Calculated properties

Q: What does PBE0-D3(BJ)//ωB97X-D3(BJ) give for the gas-phase dissociative ionization e⁻ + ZnCpMe → ZnCp⁺ + CH3 + 2 e⁻ (remark: not checked against measurements)?
A: The 0 K thermochemical threshold energy is 10.52 eV.

Q: What does ωB97M-V//ωB97X-D3(BJ) give for dissociative electron attachment to gas-phase GeHF yielding F⁻ and GeH (remark: not checked against measurements)?
A: The 0 K thermochemical threshold energy is 1.94 eV.

Task: estimate the B2GP-PLYP-D3(BJ)//ωB97X-D3(BJ) result for the gas-phase dissociative ionization e⁻ + RhCp(py) → RhCp + pyridine⁺ + 2 e⁻ (py: pyridine) (remark: not checked against measurements).
Answer: 0 K thermochemical threshold energy 11.70 eV

Task: estimate the PBE0-D3(BJ)//ωB97X-D3(BJ) result for the process SiFClBr(g) + e⁻ → SiFBr(g) + Cl⁺(g) + 2e⁻ (remark: not checked against measurements).
Answer: 0 K thermochemical threshold energy 15.90 eV

Task: estimate the B2GP-PLYP-D3(BJ)//ωB97X-D3(BJ) result for ion-pair production in the gas phase (e + CFBrI2 → CFBrI⁺ + I⁻ + e) (remark: not checked against measurements).
Answer: 0 K thermochemical threshold energy 6.69 eV

Task: estimate the r2SCAN-D4//ωB97X-D3(BJ) result for the process ZrOF(g) + e⁻ → ZrF(g) + O⁺(g) + 2e⁻ (remark: not checked against measurements; a ground state's spin is unsure).
Answer: 0 K thermochemical threshold energy 21.56 eV

Q: What does PBE0-D3(BJ)//ωB97X-D3(BJ) give for the process RuO2Cl2(g) + e⁻ → RuO2Cl(g) + Cl⁺(g) + 2e⁻ (remark: not checked against measurements)?
A: The 0 K thermochemical threshold energy is 15.34 eV.

Q: What does ωB97M-V//ωB97X-D3(BJ) give for ion-pair production in the gas phase (e + CHFCl → CFCl⁺ + H⁻ + e) (remark: not checked against measurements)?
A: The 0 K thermochemical threshold energy is 12.52 eV.

Q: What does B2GP-PLYP-D3(BJ)//ωB97X-D3(BJ) give for the gas-phase dissociative ionization e⁻ + CH3 → CH2⁺ + H + 2 e⁻ (remark: not checked against measurements)?
A: The 0 K thermochemical threshold energy is 14.92 eV.

Task: estimate the PBE0-D3(BJ)//ωB97X-D3(BJ) result for the process CHF2CHF2(g) + e⁻ → CHF2CHF(g) + F⁺(g) + 2e⁻ (parent molecule: 1,1,2,2-tetrafluoroethane).
Answer: 0 K thermochemical threshold energy 22.36 eV

Task: estimate the r2SCAN-D4//ωB97X-D3(BJ) result for the gas-phase dissociative electron attachment e⁻ + HfMeF → HfF⁻ + CH3 (remark: not checked against measurements; the spin-orbit correction may lower a closed shell slightly too much).
Answer: 0 K thermochemical threshold energy 2.65 eV

Task: estimate the PBE0-D3(BJ)//ωB97X-D3(BJ) result for ion-pair production in the gas phase (e + SnH(OH)3 → Sn(OH)3⁺ + H⁻ + e) (remark: not checked against measurements).
Answer: 0 K thermochemical threshold energy 10.38 eV

Task: estimate the ωB97M-V//ωB97X-D3(BJ) result for the gas-phase dissociative electron attachment e⁻ + Ir(O2CH)2 → Ir(O2CH)⁻ (rearranged) + O2CH (remark: not checked against measurements; a ground state's spin is unsure).
Answer: 0 K thermochemical threshold energy 3.14 eV

Task: estimate the ωB97M-V//ωB97X-D3(BJ) result for gas-phase negative ion formation via e⁻ + CHFClBr → CHFCl⁻ + Br (remark: not checked against measurements).
Answer: 0 K thermochemical threshold energy 1.54 eV

Q: What does B2GP-PLYP-D3(BJ)//ωB97X-D3(BJ) give for the gas-phase dissociative ionization e⁻ + Si(OH)(OEt) → Si(OH) + OEt⁺ (rearranged) + 2 e⁻ (remark: not checked against measurements)?
A: The 0 K thermochemical threshold energy is 11.09 eV.

Q: What does r2SCAN-D4//ωB97X-D3(BJ) give for the gas-phase dissociative ionization e⁻ + guan → (CH3)2NCNCH(CH3)2 + NiPr⁺ (rearranged) + 2 e⁻ (parent molecule: the neutral radical of the N,N'-diisopropyl-2-dimethylamidoguanidinato ligand) (remark: not checked against measurements)?
A: The 0 K thermochemical threshold energy is 9.46 eV.

Q: What does PBE0-D3(BJ)//ωB97X-D3(BJ) give for the gas-phase ion-pair formation e⁻ + Ta(NtBu) → Ta⁻ + NtBu⁺ (rearranged) + e⁻ (remark: not checked against measurements; an atom's spin-orbit lowering may be too small)?
A: The 0 K thermochemical threshold energy is 11.46 eV.

Q: What does r2SCAN-D4//ωB97X-D3(BJ) give for dissociative electron attachment to gas-phase POBr3 yielding O⁻ and PBr3 (remark: not checked against measurements)?
A: The 0 K thermochemical threshold energy is 3.70 eV.

Q: What does ωB97M-V//ωB97X-D3(BJ) give for the gas-phase ion-pair formation e⁻ + BI → B⁺ + I⁻ + e⁻ (remark: not checked against measurements)?
A: The 0 K thermochemical threshold energy is 8.68 eV.

Task: estimate the B2GP-PLYP-D3(BJ)//ωB97X-D3(BJ) result for the gas-phase dissociative electron attachment e⁻ + GeMe(NH2)2 → GeMe(NH2)⁻ + NH2 (remark: not checked against measurements).
Answer: 0 K thermochemical threshold energy 1.96 eV

Q: What does ωB97M-V//ωB97X-D3(BJ) give for the gas-phase dissociative electron attachment e⁻ + CaMe2 → CaMe⁻ + CH3 (remark: not checked against measurements)?
A: The 0 K thermochemical threshold energy is 1.37 eV.

Q: What does PBE0-D3(BJ)//ωB97X-D3(BJ) give for the gas-phase dissociative electron attachment e⁻ + ZnEt2(py) → ZnEt(py)⁻ (as loosely held pieces) + C2H5 (py: pyridine) (remark: not checked against measurements)?
A: The 0 K thermochemical threshold energy is 2.05 eV.

Task: estimate the B2GP-PLYP-D3(BJ)//ωB97X-D3(BJ) result for the gas-phase ion-pair formation e⁻ + InMe2(OH) → InMe(OH)⁺ + CH3⁻ + e⁻ (remark: not checked against measurements).
Answer: 0 K thermochemical threshold energy 9.26 eV

Task: estimate the B2GP-PLYP-D3(BJ)//ωB97X-D3(BJ) result for gas-phase negative ion formation via e⁻ + RuF(CO) → Ru(CO)⁻ + F (remark: not checked against measurements; spin-contaminated).
Answer: 0 K thermochemical threshold energy 3.13 eV

Q: What does B2GP-PLYP-D3(BJ)//ωB97X-D3(BJ) give for the gas-phase dissociative electron attachment e⁻ + GaMe2(NHtBu) → GaMe2⁻ + NHtBu (remark: not checked against measurements)?
A: The 0 K thermochemical threshold energy is 2.82 eV.

Q: What does r2SCAN-D4//ωB97X-D3(BJ) give for e + FCO → O + CF+ + 2e (dissociative ionization, gas phase) (remark: not checked against measurements)?
A: The 0 K thermochemical threshold energy is 16.56 eV.

Task: estimate the PBE0-D3(BJ)//ωB97X-D3(BJ) result for the gas-phase dissociative ionization e⁻ + CuCl(PMe3) → Cu(PMe3)⁺ + Cl + 2 e⁻ (remark: not checked against measurements).
Answer: 0 K thermochemical threshold energy 10.20 eV

Q: What does CCSD(T)//ωB97X-D3(BJ) give for e + ReO2Cl2 → O + ReOCl2+ + 2e (dissociative ionization, gas phase) (remark: not checked against measurements; some of this molecule's thresholds have a large triples correction; a ground state's spin is unsure)?
A: The 0 K thermochemical threshold energy is 14.75 eV.

Task: estimate the ωB97M-V//ωB97X-D3(BJ) result for gas-phase negative ion formation via e⁻ + YCl3(CO) → YCl2(CO)⁻ + Cl (remark: not checked against measurements).
Answer: 0 K thermochemical threshold energy 3.93 eV

Task: estimate the PBE0-D3(BJ)//ωB97X-D3(BJ) result for the gas-phase dissociative ionization e⁻ + IrOCl2 → IrOCl + Cl⁺ + 2 e⁻ (remark: not checked against measurements).
Answer: 0 K thermochemical threshold energy 16.15 eV

Q: What does PBE0-D3(BJ)//ωB97X-D3(BJ) give for the gas-phase ion-pair formation e⁻ + Al(Me-amd) → Al⁺ + Me-amd⁻ + e⁻ (Me-amd: N,N'-dimethylacetamidinato) (remark: not checked against measurements)?
A: The 0 K thermochemical threshold energy is 8.75 eV.

Task: estimate the PBE0-D3(BJ)//ωB97X-D3(BJ) result for the gas-phase dissociative electron attachment e⁻ + GaMeBr2 → GaBr2⁻ + CH3 (remark: not checked against measurements).
Answer: 0 K thermochemical threshold energy -0.03 eV